* RaGa2Br8 [C2/m]: r²SCAN+rVV10 Bader partial charge averaged over Ra sites 1.65 e, Bader partial charge averaged over Ga sites 1.41 e, Bader partial charge averaged over Br sites -0.56 e
* C30H30ClNO6S [P1]: r²SCAN+rVV10 energy above the convex hull 230 meV per atom, E_coh 4.92 eV atom⁻¹, density 1.40 g/cm^3
* Ba7Ir(BO3)6 [R-3]: r2SCAN ratio of bulk modulus to shear modulus 2.36, longitudinal sound velocity vL 4.60 km/s, S-wave velocity VS 2.39 km/s, mean sound velocity vm 2.68 km/s, ΘD 326 K, minimum lattice thermal conductivity 0.87 W/m·K
* FePt6Ga [P4/mmm]: r2SCAN Bader partial charge averaged over Fe sites 1.07 e, Bader partial charge averaged over Pt sites -0.34 e, Bader partial charge averaged over Ga sites 0.98 e
* CrRh6Ir2 [C2/m]: r2SCAN nearest-neighbour bond length d(Rh–Ir) 2.62 Å, nearest-neighbour bond length d(Cr–Rh) 2.64 Å, shortest Rh–Rh distance 2.65 Å
* Cs3Ce2AcSe6 [C2/m]: r²SCAN+rVV10 nearest-neighbour bond length d(Ce–Se) 3.01 Å, nearest-neighbour bond length d(Ac–Se) 3.11 Å, nearest-neighbour bond length d(Cs–Se) 3.58 Å
* C21H15ClO2S [P-1]: r²SCAN+rVV10 S-site Vzz -20.0 ×10²¹ V/m², EFG asymmetry (S) 0.18, S quadrupolar coupling constant CQ (absolute value) 33.5 MHz, max. NQR freq. (S) 16.8 MHz, Cl-site Vzz 34.8 ×10²¹ V/m², EFG asymmetry (Cl) 0.06
* ScZrAs2 [I4_1/amd]: r2SCAN resistivity × MFP, worst axis 23.8 ×10⁻¹⁶ Ω m²
* Mn2NbGa [Fm-3m]: r2SCAN avg. Bader vol. (Mn) 13.3 Å3, avg. Bader vol. (Nb) 16.6 Å3, avg. Bader vol. (Ga) 16.6 Å3
* Hf5CoRu4 [P4/mmm]: r2SCAN computed band gap with SOC 0.00 eV
* Ba4Ti3O10 [Fmm2]: r2SCAN Bader partial charge averaged over Ba sites 1.56 e, Bader partial charge averaged over Ti sites 2.29 e, Bader partial charge averaged over O sites -1.31 e
* LiTlZnS2 [I-4m2]: r2SCAN E_form -0.94 eV atom⁻¹
* Sr2Cu2Al3 [C2/m]: r2SCAN ε″ (interband, 3 eV) 9.9, ε″ (interband, 5 eV) 5.0
* Ca2Co7 [R-3m]: r2SCAN Co 3d orbital occupancy per atom 7.8, occupied Co 3d band center relative to the Fermi level -2.72 eV
* BaCm2F8 [C2/m]: r2SCAN V/N 15.2 Å³ per atom
* CsAg2VSe4 [Ama2]: r²SCAN+rVV10 avg. Bader vol. (Cs) 38.5 Å3, avg. Bader vol. (Ag) 22.6 Å3, avg. Bader vol. (V) 10.6 Å3, avg. Bader vol. (Se) 34.6 Å3
* Sc3As [Pnma]: r2SCAN magnetic moment per atom 0.00 μ_B/atom
* FeSeO4 [Pnma]: r²SCAN+U Fe 3d orbital occupancy per atom 6.1, normalized first moment of the occupied Fe 3d projected density of states about the VBM -3.19 eV, Se 4p orbital occupancy per atom 1.4, normalized first moment of the occupied Se 4p projected density of states about the VBM -7.27 eV, O 2p orbital occupancy per atom 4.9, normalized first moment of the occupied O 2p projected density of states about the VBM -4.21 eV
* RaSrCu2O4 [P4/mmm]: r²SCAN+U Bader partial charge averaged over Ra sites 1.56 e, Bader partial charge averaged over Sr sites 1.58 e, Bader partial charge averaged over Cu sites 0.99 e, Bader partial charge averaged over O sites -1.28 e
* ScTaSi2O8 [I-4m2]: r2SCAN computed VBM–CBM gap 4.16 eV
* TiPd4 [I4/m]: r2SCAN V/N 14.9 Å³ per atom
* Cr3Pd12Ga [P4/mmm]: r2SCAN E_form -0.23 eV atom⁻¹
* Ag2Hg3US6 [C2/m]: r²SCAN+rVV10 energy separation ΔE to the next valence band 0.01 eV
* V3O5 [P-1]: r²SCAN+U ratio of bulk modulus to shear modulus 2.29, longitudinal sound velocity vL 8.43 km/s, S-wave velocity VS 4.43 km/s, mean sound velocity vm 4.96 km/s, ΘD 678 K, minimum lattice thermal conductivity 2.0 W/m·K